First-principles data

When HfAg3S4 (P-43m) is calculated with HSE06, the volume per atom is 29.3 A^3/atom.
We ran LDA on Mo2W2Se5Te3 (P3m1) and found that its hole eff. mass (directional harmonic avg.) is 1.083 m0.